Computed values

CsLaZnTe$_{3}$ [Cmcm, orthorhombic] | HSE06 | theoretical smallest direct gap: 2.29 eV [expt.: band gap 2.12 eV (orthorhombic, approximate)]